Lu2Ni2Al in Immm was studied in r²SCAN + SOC (remark: not checked against measurements), where its electron-phonon coupling constant λ equals 0.293, its transport electron-phonon coupling constant λ_tr (along a) equals 0.290, its transport electron-phonon coupling constant λ_tr (along b) equals 0.306, its transport electron-phonon coupling constant λ_tr (along c) equals 0.332 and its logarithmic average phonon energy ω_log equals 14.9 meV.
The point defect H_i in ZnSe (charge -1, atom: Se with 4 Zn at 2.42 to 2.90 Å, 4.7 Å from the defect) was studied in r²SCAN ΔSCF (remark: such values missed their lab check, which had only other elements), where its core-level Se 3d binding-energy shift (relative to the perfect crystal) equals -0.66 eV, its initial-state part of the Se 3d shift (relative to the perfect crystal) equals -0.64 eV and its final-state (screening) part of the Se 3d shift (relative to the perfect crystal) equals -0.02 eV.